First-principles data

When the etch step (*O)3SiF + H2O(g) → (*O)2SiF(OH) + *OH (H2O breaking the Si-O back bond) on amorphous SiO2 with 4.1 F per nm² (at the Si that starts bonded to F at 1.56, O at 1.61, O at 1.62 and O at 1.64 Å, whose 1.62 Å bond breaks, 1.45 nm² cell) is calculated with r²SCAN+rVV10 (remark: one patch of a glass that a learned potential made; one site of one small amorphous model; the surface is metastable, as it has a lower form), the zero-point energy correction to the barrier relative to the adsorbed reactant is -0.03 eV, the ΔE<sub>ZPE</sub> of the transition state vs. separated reactants is 0.04 eV, the ΔZPE_ads (before reaction) is 0.07 eV and the ZPE correction to the reaction energy (separated reactants → product) is 0.09 eV.

When a Ga atom (bonded to 4 O; 2.91 Å from the defect) at interstitial H (charge -1; as a hydroxyl; nearest metals Ga at 2.4 Å, In at 2.6 Å, Ga at 2.6 Å, Ga at 2.9 Å and In at 3.2 Å) in amorphous In-Ga oxide (In:Ga = 1:5) is calculated with DFT-r2SCAN (remark: such values missed their lab check; a learned potential made the glass; metals trap two of the electrons, and in HSE06 such forms are almost never as stable as charge +1; includes a lasting rearrangement of the glass), the NQCC C_Q for Ga-71 is 12.0 MHz and the η (EFG) is 0.42.

We ran r²SCAN on HSE06 geometries on the Sc–F complex (Sc<sub>Hf</sub>–F<sub>O</sub>) in hafnium oxide (HfO<sub>2</sub>) in #29 (charge -1, spin 1/2, on the O site with 3 Hf at a mean 2.10 Å, about C1 symmetry, nucleus: F with 1 Sc at 2.14 Å and 2 Hf at 2.18 to 2.32 Å, part of the defect, 2.32 Å from the atom with the most spin) (remark: this charge is never the stable one; the electron may be partly the host's own) and found that its local spin population from Voronoi analysis is 0.072 electrons.

When amorphous Ni54Al36N10 (melt-quenched, begun with parallel moments) is calculated with DFT-PBEsol (remark: a learned potential made the glass), the approximate relative weight of Ni states in the projected DOS at E<sub>F</sub> is 92 %, the approximate relative weight of Al states in the projected DOS at E<sub>F</sub> is 4 % and the approximate relative weight of N states in the projected DOS at E<sub>F</sub> is 4 %.

We ran HSE06 on r²SCAN geometries on an O atom (bonded to 3 In and 1 Ga; to 3 In without the defect; 3.43 Å from the defect) at interstitial H (charge -1; as a hydroxyl; nearest metals Zn at 2.4 Å, Zn at 2.7 Å, In at 2.7 Å, In at 2.9 Å and In at 2.9 Å) in amorphous InGaZnO_x (In/Ga/Zn molar ratio 3/1/1) (remark: such values missed their lab check; a learned potential made the glass; metals trap two of the electrons, and in HSE06 such forms are almost never as stable as charge +1; includes a lasting rearrangement of the glass) and found that its ¹⁷O C_Q is 3.11 MHz.

We ran LAK ΔSCF on r²SCAN geometries on a Zn atom (with a share of the trapped electrons; neighbours O at 2.01, 2.07 and 2.09 Å; nearest metal Zn at 2.61 Å; 1.6 Å from the defect) at an O vacancy (charge 0; the missing O was bonded to 4 Zn; nearest metals Zn at 1.6 Å, Zn at 1.7 Å, Zn at 1.8 Å, Zn at 2.0 Å and Zn at 3.4 Å) in amorphous In-Zn oxide (In:Zn = 1:5) (remark: not checked against measurements; a learned potential made the glass) and found that its Zn 2p binding energy relative to the average for zinc in the defect-free film is 0.21 eV.

We ran r²SCAN ΔSCF on r²SCAN+rVV10 geometries on a C atom (in C8H18N2W; bonded to 3 H and C; one of 6 alike) of the adsorbed product of the step O-H* + O-W(NtBu)2(NMe2)* → (O)2W(NtBu)2* + HNMe2 (earlier: W(NtBu)2(NMe2)2 binds at O-H and loses NMe2 as HNMe2) on amorphous InGaZnO4 with 6.9 OH per nm² (coverage 0.86 per nm²) (remark: not checked against measurements; one small patch, and a learned potential made the glass; the surface is metastable, as it has a lower form; the product may have lower forms) and found that its core-level C 1s binding-energy shift (relative to C bonded to 3 H and C in gaseous W(NtBu)2(NMe2)2) is -0.19 eV, its initial-state part of the C 1s shift (relative to C bonded to 3 H and C in gaseous W(NtBu)2(NMe2)2) is 0.43 eV and its final-state (screening) part of the C 1s shift (relative to C bonded to 3 H and C in gaseous W(NtBu)2(NMe2)2) is -0.62 eV.

When the reaction RhCp(CO)* → Rh(Cp)* + CO* on Rh(100) is calculated with optB88-vdW//rev-vdW-DF2 (remark: the same calculation in rev-vdW-DF2 missed its lab check; a ligand is bound by another atom than usual; an adsorbate's ring lies on the surface, and has nearly left its metal), the E<sub>TS</sub> − E<sub>IS</sub>, with the adsorbed reactant as initial state is 0.05 eV.

We ran LC-ωPBE-D3(BJ)/SMD//B3LYP-D4 on neutral Zr–O bond hydrolysis in ZrF<sub>3</sub>–OZr(OH)<sub>3</sub> (ZrO<sub>2</sub> cluster model) in water (hydrolytic cleavage in neat water with 3 additional explicit waters) (remark: this method missed its lab check; the metal has fewer neighbors than in many solids, so may react far more easily than its film; the metal may hold too few waters; ωB97M-V's barriers on metals are below measured ones; forms with a further bridge, which can be much lower, were left out) and found that its largest free energy barrier at 25 °C measured from the reactants or any preceding minimum is 51.8 kJ/mol and its lg(k/s⁻¹) per bond from Eyring theory in pure H2O at 25 °C is 3.7.

When hafnium nitride (HfN) in #225 is calculated with PBEsol on rescaled r²SCAN geometries (remark: not checked against measurements), the area-normalized bulk ballistic conductance G<sub>bal</sub>/A along [110] at 300 K is 1.17 ×10¹⁵ S/m².

We ran LC-ωPBE-D3(BJ)/SMD//B3LYP-D4 on the oxidative reaction between the HO<sub>2</sub>⁻ ion and the Si–H bond of SiH(SiH<sub>3</sub>)<sub>2</sub>–H (a molecular model of silicon) in aqueous medium (extra explicit H2O: 6, etchant: 1 mol/L, reaction type: multistep oxidation) (remark: this method missed its lab check) and found that its largest free energy barrier at 25 °C measured from the reactants or any preceding minimum is 112.7 kJ/mol and its log10 of the reaction rate per bond in 1/s from the Eyring equation at 25 °C with 1 M etchant is -6.9.

When the reaction GeH3SiH3(g) → GeH3* + SiH3* (dissociative adsorption; the two halves go to facing atoms of two dimer rows) at whichever two nearby dimer atoms give the lowest path (bare Ge and bare Ge) on clean Ge(001)-(2×1) surface (2.56 nm² surface cell) is calculated with r²SCAN+rVV10, the ZPE correction to the activation barrier, relative to the adsorbed state is 0.00 eV, the ΔE<sub>ZPE</sub> of the TS with respect to the separated reactants is 0.01 eV, the ΔE<sub>ZPE</sub> of adsorption, prior to reaction is 0.01 eV and the zero-point energy correction to the reaction energy from the separated reactants to the product is 0.03 eV.

We ran transition-state theory on r²SCAN+rVV10 on the reaction Mg-O + NH3 → Mg-NH2 + H-O of one molecule with one Mg-O bond in a-MgSiO<sub>3</sub> (one 1.88 Å bond taken as a low-product site, its attacked Mg bound to 4 O and its leaving O bound to 1 Si and 2 Mg at 118° and 119° to the bond) (remark: not checked against measurements; a learned potential made the glass; other bonds change too; the search is unsure in glasses with a metal; the attacked bond doesn't fully break; no tunnelling or back reaction) and found that its log₁₀ of the elementary-step rate constant in s⁻¹ once the molecule has reached the bond, at 400 °C is -2.8, its log10 per-bond rate (s⁻¹, equilibrated with 1 bar of gas, 400 °C) is -2.9, its log₁₀ of the elementary-step rate constant in s⁻¹ once the molecule has reached the bond, at 900 °C is 3.8 and its log10 per-bond rate (s⁻¹, equilibrated with 1 bar of gas, 900 °C) is 1.1.

We ran r²SCAN-D4//ωB97X-D3(BJ) on the gas-phase dissociative electron attachment e⁻ + V(O)Et3 → V(O)Et2 + C2H5⁻ (remark: not checked against measurements) and found that its thermodynamic energy threshold E<sub>thr</sub> at 0 K is 2.52 eV.

When B on O's site in bixbyite In2O3 in Ia-3 (charge +5, B relaxed off the site, like an interstitial beside a vacancy) is calculated with DFT-PBEsol, the minimum principal value of the onsite force-constant tensor Φ<sub>ii</sub> of the boron atom is 25.9 eV/Å², the on-site force constant of B along the intermediate principal axis is 29.1 eV/Å² and the largest eigenvalue of the on-site force-constant matrix of B is 32.6 eV/Å².

When one impact of a neutral 25 eV C atom on p(2×2)-reconstructed clean Si(100) with buckled dimers (impact along the surface normal, target point offset 0.1 Å from the highest Si, initial lateral distances 0.10 Å to top Si and 1.82 Å to subsurface Si (1.4 Å deep), substrate temperature 0 K, depths referenced to the highest host atom, positive inward) is calculated with r²SCAN molecular dynamics (remark: one trajectory, not a mean), the projectile kinetic energy at 22.1 fs is 4.85 eV and the projectile kinetic energy at 29.5 fs is 4.35 eV.

When a surface Ni atom (bonded to 4 Si, and to 2 C of the adsorbate; 0.2 Å above the adsorbate-free surface's top heavy atom) beside adsorbed MgCp2 (with a ligand detached from its metal) on pristine (010) facet of Pnma NiSi (smallest lattice constant b) (surface concentration Γ = 0.89 nm⁻²) is calculated with r²SCAN ΔSCF on r²SCAN+rVV10 geometries (remark: its lab check passed, but had no case like this; the thin slab distorts; the surface is metastable, as it has a lower form; partly dissociated, with a bond stretched by over 18%; at best metastable, as a reacted form is lower), the Ni 2p3/2 chemical shift referenced to the substrate's own Ni 2p3/2 line is -0.69 eV, the initial-state contribution to the Ni 2p3/2 core-level shift relative to the substrate peak is -0.71 eV and the final-state contribution to the Ni 2p3/2 core-level shift relative to the substrate peak is 0.02 eV.

We ran DFT-r2SCAN on interstitial Au (Au<sub>i</sub>) in ceria (CeO<sub>2</sub>) in #225 (remark: the spin is unsure; a lower state may be missing) and found that its unpaired electron count at charge +5 is 0.0, its unpaired electron count at charge +4 is 1, its unpaired electron count at charge +3 is 0.0, its unpaired electron count at charge +1 is 0.0, its unpaired electron count at charge 0 is 1 and its Au local moment for q = +4 (PAW sphere) is 0.23 μ_B.

When an ordered monolayer of the aminosilane C10H16F9NSi (O-H* + R-SiMe2(NMe2) → O-SiMe2R* + HNMe2, R = 1H,1H,2H,2H-perfluorohexyl) on hydroxylated α-Al<sub>2</sub>O<sub>3</sub>(0001) slab with 15.3 bridging OH per nm² of surface (coverage 2.56 molecules nm⁻², 2 per surface cell) is calculated with BEEF-vdW on rev-vdW-DF2 geometries (remark: this kind of calculation missed its lab check; such changes were mostly too negative), the work function change upon coating (vacuum level shift, no band bending) is 1.24 eV.

We ran ωB97M-V/SMD//B3LYP-D4 on the Si-N bond-breaking reaction in wet etching of silicon nitride by aqueous F⁻ (cluster model Si(OH)<sub>3</sub>-NHSiH<sub>3</sub>) (2 extra explicit H2O, [etchant] = 1 M, associative pathway) (remark: this method missed its lab check; ωB97M-V's Si-N barriers are far below those from measured etch rates) and found that its gas-phase electronic term ΔE‡_gas of the Gibbs energy of activation at 25 °C is 64.4 kJ/mol, its solvation part of ΔG<sub>act</sub> (continuum model, T = 25 °C) is -10.1 kJ/mol, its ZPE part of the Gibbs barrier (25 °C) is -7.5 kJ/mol, its thermal enthalpy contribution to the Gibbs free energy of activation at 25 °C is -2.8 kJ/mol and its ΔG‡ − ΔH‡ at 25 °C (entropic term, −TΔS‡) is 6.6 kJ/mol.

When a C atom (bonded to 3 H and C) of intact adsorbed EtI on hydroxylated monoclinic ZrO2(-111), with 4.5 bridging OH per nm² (coverage 0.75 per nm²) is calculated with r²SCAN on r²SCAN+rVV10 geometries, the Bader charge on C in the ground state is 0.04 e, the q<sub>Bader</sub>(C) with the core hole (hole charge included) is -1.12 e and the increase in the adsorbate's Bader electron population with the core hole (an overestimate of the charge transfer) is 0.09.

We ran r²SCAN on HSE06 geometries on the vacancy–Ga complex (Va<sub>As</sub>–Ga<sub>As</sub>) in zincblende gallium arsenide (charge +2, spin 1/2, about Cs symmetry, nucleus: As with 4 Ga at 2.44 to 2.47 Å, 3.99 Å from the atom with the most spin, mean of 2 alike) (remark: probably depends on the cell's size) and found that its C<sub>Q</sub>(⁷⁵As) is 16.4 MHz and its local spin population from Voronoi analysis is 0.068 electrons.

When an excess carbon atom in a-Ir<sub>45</sub>Ta<sub>55</sub> (one cell, ground-state site, nearest neighbors Ta at 2.11, 2.14, 2.19, 2.22, 2.34 and 2.42 Å, without ZPE correction) is calculated with RPBE on rescaled r²SCAN geometries (remark: not checked against measurements; a learned potential made the glass), the heat of solution per atom at the most favorable site, relative to diamond is -1.53 eV.

When a shorted FeCAP made of (001)-oriented Pca21 ZrO<sub>2</sub> and (111)-oriented, titanium-terminated TiN electrodes (8 cation planes thick, rock-salt TiN strained to fit the film, abrupt single-domain model, polarization counted from cubic fluorite, with 1/2 O added for each outermost cation at its top interface, polarized toward the top interface) is calculated with PBEsol with a finer k-mesh on r²SCAN+rVV10 geometries (remark: not checked against measurements; includes any change in the interface's reconstruction), the energy of the oxidized interface relative to the stoichiometric one (uncorrected, referenced to O<sub>2</sub> at 0 K) is -5.46 eV per O added.

When an In atom (bonded to 5 O at 2.08 to 2.32 Å) (the higher in coupling of 2 such) in amorphous InGaZnO_x (In/Ga/Zn molar ratio 5/1/3) (quenched sample no. 6, free of defects) is calculated with HSE06 on r²SCAN geometries (remark: such values missed their lab check, which had only other elements; a learned potential made the glass), the QCC C_Q for In-115 is 302 MHz.

When polar orthorhombic (Pca21) ZrO2 with N on 3.12% of the anion sites and compensating vacancies on 1.56% of the O sites ((111) film at +2% biaxial strain, Zr32O61N2 cell, uniform polarization reversal through the tetragonal structure) is calculated with HSE06 on r²SCAN+rVV10 geometries (remark: the tetragonal structure is distorted), the computed band gap E<sub>g</sub> (at the transition state) is 4.8 eV.

When the gas-phase dissociation YCp2H⁺ (rearranged) → YCp2 + H⁺ is calculated with ωB97M-V//ωB97X-D3(BJ) (remark: not checked against measurements), the dissociation energy at 0 K is 9.66 eV.

When interstitial Au (Au<sub>i</sub>) in α-gallium oxide in #167 is calculated with r²SCAN with HSE06 band edges (remark: a further charge may be stable; a lower state may be missing; a charge may not be stable), the lower limit of the stable charge states is -1 e.

We ran DFT-r2SCAN on BP in F-43m (in tension along [111], other stresses relaxed) and found that its lateral strain ε<sub>lat</sub> normal to the plane containing the load axis and [1-10] at 15% longitudinal tensile strain is -0.6 % and its lateral strain ε<sub>lat</sub> normal to the plane containing the load axis and [1-10] at 17.5% longitudinal tensile strain is -0.6 %.

We ran RPBE on rescaled rev-vdW-DF2 geometries on F in place of one Al atom 5.7 Å below the Al-terminated NiAl(100) surface (F relaxes off the site) (remark: the same calculation in rev-vdW-DF2 missed its lab check on pure metals; the clean slab may be magnetic) and found that its formation energy of substitutional F on the Al site relative to HF(g) − 1/2 H<sub>2</sub>(g) and Al(s) is 3.82 eV.

When the exchange reaction MoOCl<sub>4</sub>(g) + GeH<sub>4</sub>(g) → MoH(O)Cl<sub>3</sub>(g) + GeH<sub>3</sub>Cl(g) is calculated with ωB97M-V//ωB97X-D3(BJ), the Eckart-barrier tunneling enhancement factor at the highest saddle point at 100 °C is 1, the Eckart-barrier tunneling enhancement factor at the highest saddle point at 200 °C is 1, the Eckart-barrier tunneling enhancement factor at the highest saddle point at 300 °C is 1 and the Eckart-barrier tunneling enhancement factor at the highest saddle point at 400 °C is 1.

When carbon on the oxygen site with added hydrogen near the interface of a-SiO<sub>2</sub> on a-InGaZnO<sub>4</sub> (distance from interface 1 into the amorphous SiO<sub>2</sub>: 1.2 Å) is calculated with DFT-r2SCAN (remark: one site in one model; a metastable level in HSE06; its depth differs with its charge; the same calculation in HSE06 missed its lab check), the Fermi level above the amorphous InGaZnO<sub>4</sub> VBM at which charge states +1 and 0 have equal formation energy is 0.94 eV.